At the DFT-HSE06 level, a random alloy of Sr4Hf0.286Ti2.714O10 (I4/mmm) shows a calculated band gap with spin-orbit coupling of 3.41 eV, a calculated least direct gap of 3.76 eV and a calculated gap bowing of 1.53 eV. At the DFT-HSE06 level, a chemically disordered alloy of AlRhO₃ (R3̄c) shows a calculated band gap with spin-orbit coupling of 3.34 eV.